First-principles data

With LAK on r2SCAN geometries, we obtain for an O atom (bonded to 2 In, 1 Ga and 1 Zn; 3.25 Å from the defect) at an O vacancy holding two H (charge 0; as two H on metals; the missing O was bonded to 1 In, 1 Ga and 1 Zn; nearest metals Zn at 2.6 Å, In at 2.6 Å, Ga at 2.7 Å, Zn at 2.9 Å and Zn at 3.2 Å) in amorphous InGaZnO4 of low density (5.53 g/cm³) (remark: such values missed their lab check; a learned potential made the glass) a ¹⁷O quadrupolar coupling constant C_Q of -2.69 MHz.